{"formula": "HZO", "sg": "Pc", "case": "Sc substitutional on Hf (Sc_Hf), μ_tot(q = +1) = 2 μB, μ_tot(q = 0) = 1 μB", "xc": "DD-r²SCAN + one-dimensional multiphonon theory with HSE06 coupling", "remark": "the same atoms are lower as another defect; the host also self-traps holes; from an extrapolated curve; such values missed their lab check badly, and real capture can be far faster", "direct multiphonon capture cross-section at 300 K (hole capture at charge 0) [cm²]": 1.6e-14}